The band of the rock of CH3 bonded to O (4 modes per cell) at the reacting site after the step O-H* + SiPh(OMe)3 → O-SiPh(OMe)2* + MeOH on hydroxylated α-Al2O3(0001) slab bearing 15.3 bridging OH per square nanometer of surface (lateral cell size 1.4 nm²) was studied in r2SCAN+rVV10 (remark: not checked against measurements; the product may have lower forms), where its infrared intensity I⊥ (per cell, field perpendicular to the surface plane) equals 11 km/mol.
The band of the symmetric Hf-Cl stretch of Cl bonded to Hf (one mode per cell) at the reacting site after the step O-H* + HfCl4 → O-HfCl3* + HCl on α-quartz SiO2(0001) with 9.7 geminal silanols per nm² (1.4 nm² cell) was studied in r2SCAN+rVV10 (remark: not checked against measurements; the product may have lower forms; less sure, as it couples to atoms that were held), where its infrared intensity I⊥ (per cell, field perpendicular to the surface plane) equals 6.1 km/mol.